| Crystal | Case | Functional | Remark | Result |
|---|---|---|---|---|
| gaseous SnH3(tBu)⁻ | doublet, anion of: (tert-butyl)trihydridotin | ωB97X-D3(BJ) | the ion is at best metastable | highest spin population (Hirshfeld) on one monatomic H ligand of the Sn center 0.19; Hirshfeld spin population on the tert-butyl ligand 0.35 |
| gaseous SnH3Et⁻ | doublet, anion of: ethyltrihydridotin | ωB97X-D3(BJ) | the ion is at best metastable | highest spin population (Hirshfeld) on one monatomic H ligand of the Sn center 0.21; ethyl ligand spin population from Hirshfeld analysis 0.03 |
| gaseous SnH3(NHMe)⁻ | doublet, anion of: trihydrido(methylamido)tin | ωB97X-D3(BJ) | the ion is at best metastable | highest spin population (Hirshfeld) on one monatomic H ligand of the Sn center 0.18; Hirshfeld spin population on the methylamido ligand 0.28 |
| gaseous SnH3(OMe)⁻ | doublet, anion of: trihydrido(methoxo)tin | ωB97X-D3(BJ) | the ion is at best metastable | highest spin population (Hirshfeld) on one monatomic H ligand of the Sn center 0.18; Hirshfeld spin population on the methoxy ligand 0.20 |